Simulation summary

PBEsol run on CaZrSi2 (space group Amm2, no. 38) finished: formation energy = -0.64 eV per atom
SCAN run on wurtzite mercury selenide (remark: doubtful: it includes the strain energy of another functional's geometry) finished: formation energy = -0.21 eV per atom; vs measured: HgSe (sphalerite, F-43m): formation enthalpy -58.6 kJ/mol
MACE-MPA-0 (machine-learned potential) run on Zr2V3C2N3 (space group I4mm) finished: formation energy = -0.92 eV per atom
LDA run on InAlO3 (space group R32, no. 155) (remark: doubtful: it includes the strain energy of another functional's geometry) finished: formation energy = -2.50 eV per atom
PBE run on NbRu (space group R-3m, no. 166) (remark: doubtful: it includes the strain energy of another functional's geometry) finished: formation energy = 0.06 eV per atom
AM05 run on Si5Ge3Sn2 (space group R3m, no. 160) (remark: doubtful: it includes the strain energy of another functional's geometry) finished: formation energy = 0.11 eV per atom
PBEsol run on GaAlN2 (space group P3m1, no. 156) finished: formation energy = -1.05 eV per atom
PBE run on CdBiS2Br (space group C2/m, no. 12) finished: formation energy = -0.61 eV per atom
PBEsol run on AuIn2Sb2 (space group C2/c, no. 15) finished: formation energy = -0.08 eV per atom
PBEsol run on TiTa2WAl8 (space group Imm2, no. 44) finished: formation energy = -0.21 eV per atom
optB88-vdW run on Sn5S2Se8 (space group P-3m1, no. 164) finished: formation energy = -0.32 eV per atom
PBE+U run on KNaMn2O3 (space group P212121) finished: formation energy = -1.77 eV per atom
PET-MAD-S 1.6 (machine-learned potential) run on In2GaTe3 (space group Immm, no. 71) finished: formation energy = -0.34 eV per atom
PET-OMat-S (machine-learned potential) run on CsInCl3 (space group P6_3/mmc, no. 194) finished: formation energy = -1.49 eV per atom
PBE+D3(BJ) run on Nb2WZrSe8 (space group Imm2) finished: formation energy = -0.82 eV per atom
MACE-MPA-0 (machine-learned potential) run on V6CuNi (space group Pm-3) finished: formation energy = -0.02 eV per atom
PBEsol run on ZrCoH2 (space group Cmmm, no. 65) finished: formation energy = -0.40 eV per atom
LAK run on TaNb2P3 (space group Cm) (remark: doubtful: it includes the strain energy of another functional's geometry) finished: formation energy = -1.01 eV per atom
PBE run on Y6PtNi12Au4 (space group Im-3m) finished: formation energy = -0.49 eV per atom
PET-OMat-S (machine-learned potential) run on PdNi5Sn2 (space group Pmm2, no. 25) finished: formation energy = -0.20 eV per atom
LDA run on TaSiC2 (space group P6_3mc, no. 186) (remark: doubtful: it includes the strain energy of another functional's geometry) finished: formation energy = 0.10 eV per atom
revTPSS run on In3AlO6 (space group Cm, no. 8) (remark: doubtful: it includes the strain energy of another functional's geometry) finished: formation energy = -1.83 eV per atom
LDA run on Mo3TaS6Se2 (space group P3m1) (remark: doubtful: it includes the strain energy of another functional's geometry) finished: formation energy = -1.02 eV per atom
SevenNet-0+D3(BJ) (machine-learned potential) run on InSbSTe2 (space group R3m, no. 160) finished: formation energy = -0.33 eV per atom
WC run on Na4AgInH8 (space group Cmmm, no. 65) (remark: doubtful: it relaxed to a cell whose proportions differ from the given one's by over 8%) finished: formation energy = 0.05 eV per atom
LDA run on HfPtSe4 (space group P2/m, no. 10) (remark: doubtful: it includes the strain energy of another functional's geometry) finished: formation energy = -0.76 eV per atom
r2SCAN run on SrLa2Hf3O9 (space group P-3m1, no. 164) (remark: doubtful: it includes the strain energy of another functional's geometry) finished: formation energy = -3.55 eV per atom
PBE run on Mo3InTe3 (space group P6_3/m, no. 176) (remark: doubtful: it includes the strain energy of another functional's geometry) finished: formation energy = -0.21 eV per atom
PBEsol run on ZrWSiN (space group R3m, no. 160) (remark: doubtful: it includes the strain energy of another functional's geometry) finished: formation energy = -0.56 eV per atom
rev-vdW-DF2 run on WReS4 (space group P-6m2, no. 187) finished: formation energy = -0.67 eV per atom
PBEsol run on HfZrTi2S8 (space group P422) finished: formation energy = -1.24 eV per atom
rev-vdW-DF2 run on PbCdSe2 (space group R3m, no. 160) finished: formation energy = -0.47 eV per atom